ZrS (space group P4/nmm) / DFT (PBEsol) / product of resistivity and electron mean free path in the ab plane 6.489 10⁻¹⁶ Ω m² / c-axis resistivity–mean free path product 20.35 10⁻¹⁶ Ω m²
NiAs-type PtSn (space group P63/mmc), -2.4% biaxial strain in the (0001) plane / DFT (PBEsol) / product of resistivity and electron mean free path in the ab plane 8.560 10⁻¹⁶ Ω m² / c-axis resistivity–mean free path product 15.72 10⁻¹⁶ Ω m² / E_strained − E_unstrained 20.30 meV atom⁻¹ / average in-plane normal stress (+ tensile, − compressive) -6.903 GPa
Cu, -0.8% (001) biaxial strain / DFT (PBE) / product of resistivity and electron mean free path in the ab plane 6.752 10⁻¹⁶ Ω m² / c-axis resistivity–mean free path product 6.706 10⁻¹⁶ Ω m² / E_strained − E_unstrained 0.387 meV atom⁻¹ / average in-plane normal stress (+ tensile, − compressive) -0.849 GPa
AlB2-type LuB2 / DFT (PBEsol) / product of resistivity and electron mean free path in the ab plane 9.405 10⁻¹⁶ Ω m² / c-axis resistivity–mean free path product 11.61 10⁻¹⁶ Ω m²
Ta (space group Im-3m), -1.5% biaxial strain in the (001) plane / r2SCAN meta-GGA / product of resistivity and electron mean free path in the ab plane 4.216 10⁻¹⁶ Ω m² / c-axis resistivity–mean free path product 4.494 10⁻¹⁶ Ω m² / E_strained − E_unstrained 6.096 meV atom⁻¹ / average in-plane normal stress (+ tensile, − compressive) -3.786 GPa
Ti (space group P6/mmm), under 12 GPa pressure / DFT (PBE) / product of resistivity and electron mean free path in the ab plane 11.87 10⁻¹⁶ Ω m² / c-axis resistivity–mean free path product 12.87 10⁻¹⁶ Ω m²
hcp Mg (space group P6_3/mmc), +3% biaxial strain parallel to (0001), zero out-of-plane strain / r2SCAN meta-GGA / product of resistivity and electron mean free path in the ab plane 10.41 10⁻¹⁶ Ω m² / c-axis resistivity–mean free path product 10.21 10⁻¹⁶ Ω m² / average in-plane normal stress (+ tensile, − compressive) 2.503 GPa
B11 TiCu / r2SCAN meta-GGA / product of resistivity and electron mean free path in the ab plane 9.758 10⁻¹⁶ Ω m² / c-axis resistivity–mean free path product 16.05 10⁻¹⁶ Ω m²
4H-Ag (space group P63/mmc), -1.5% biaxial strain in the (0001) plane / r2SCAN meta-GGA / product of resistivity and electron mean free path in the ab plane 8.149 10⁻¹⁶ Ω m² / c-axis resistivity–mean free path product 8.943 10⁻¹⁶ Ω m² / average in-plane normal stress (+ tensile, − compressive) -3.052 GPa
NiAs-type SnCu / r2SCAN meta-GGA / product of resistivity and electron mean free path in the ab plane 8.667 10⁻¹⁶ Ω m² / c-axis resistivity–mean free path product 10.55 10⁻¹⁶ Ω m²
MoGeC2 (space group R3m) / r2SCAN meta-GGA / product of resistivity and electron mean free path in the ab plane 15.99 10⁻¹⁶ Ω m² / c-axis resistivity–mean free path product 72.79 10⁻¹⁶ Ω m²
hcp Cd (space group P63/mmc) / DFT (PBE) / product of resistivity and electron mean free path in the ab plane 10.43 10⁻¹⁶ Ω m² / c-axis resistivity–mean free path product 10.66 10⁻¹⁶ Ω m²